Task: estimate the r²SCAN+U result for Sr$_{2}$Ni$_{3}$Te$_{2}$O$_{12}$ [#5].
Answer: energy of formation -1.70 eV/atom

Task: estimate the r²SCAN+rVV10 result for Cs2KEuCl6 [Fm-3m].
Answer: energy of formation -2.37 eV/atom

Q: What does r²SCAN+D3 give for SiH$_{3}$F$_{3}$·H$_{2}$O [#4]?
A: The energy of formation is -1.47 eV/atom.

Q: What does r2SCAN give for Co$_{5}$NiPt$_{2}$ [#123]?
A: The energy of formation is -0.08 eV/atom.

Q: What does r2SCAN give for CaRuCuGa [#160]?
A: The energy of formation is -0.16 eV/atom.

Task: estimate the r2SCAN result for Mn4TaS8 [R3m].
Answer: energy of formation -0.95 eV/atom

Task: estimate the r2SCAN result for PbHgO2 [C2/c] (no spin).
Answer: energy of formation -0.80 eV/atom

Q: What does r²SCAN+U give for CoHfF$_{6}$ [#2]?
A: The energy of formation is -3.43 eV/atom.